Calculated properties

the aqueous cleavage of the Si-O bond of Si(OH)3-OH by HF2⁻, 6 further explicit waters, etchant at 1 mol/L, associative path by LC-ωPBE-D3(BJ)/SMD//B3LYP-D4 (remark: this method missed its lab check; in ωB97M-V/SMD it lies below a neighboring minimum, so is no barrier from that side) → free energy of the hydrogen-transfer transition state TS2 with respect to the isolated reactants at 25 °C 36.1 kJ/mol
rupture of the Si–N linkage of Si(NH2)2(OH)-NHSiH3, a molecular model of silicon nitride, by HF together with acetic acid in aqueous medium, reactants plus 3 explicit H2O, preformed etchant complex conc. 1 M, associative mechanism by LC-ωPBE-D3(BJ)/SMD//B3LYP-D4 (remark: this method missed its lab check; in ωB97M-V/SMD it lies below a neighboring minimum, so is no barrier from that side) → free energy of the hydrogen-transfer transition state TS2 with respect to the isolated reactants at 25 °C -61.0 kJ/mol, ΔG(TS4) vs. separated reactants (H transfer, 25 °C) -72.0 kJ/mol